First-principles data

PBE predicts that Zr5Zn3 (space group P63/mcm) has a volume of 20 Å³ per atom. r2SCAN gives Hf2InN (space group P63/mmc) an energy of formation of -1.1 eV per atom. r2SCAN predicts that AgRuCl6 (space group R-3) has a density of 3.77 g/cm³, an energy above competing phases of -8 meV/atom and a cohesive energy of 2.78 eV/atom. r2SCAN predicts that MgCrN2 (space group R-3m) has a density of 4.71 g/cm³, an energy above competing phases of 35 meV/atom, a cohesive energy of 4.53 eV/atom and a states at Fermi level of 0.69 per eV per atom. r2SCAN predicts that RuSeS (space group P213) has a density of 7.21 g/cm³, an energy above competing phases of 18 meV/atom and a cohesive energy of 4.52 eV/atom. BEEF-vdW predicts that NpPuO4 (space group P4/mmm) (compare: elements) has a formation energy in BEEF-vdW of -3.191 eV per atom and a spread of the formation energy over BEEF-vdW's ensemble of 0.394 eV per atom. r²SCAN+U predicts that Cs3NiO2(O2)2 (space group P-1) has a largest atomic moment of 0.79 μB, a magnetisation of 0.00 T and a lead of parallel spins over the best other order of -2.4 meV per magnetic atom. r²SCAN+rVV10 predicts that Au5S2Br (space group Imma) has a volume of 26 Å³ per atom.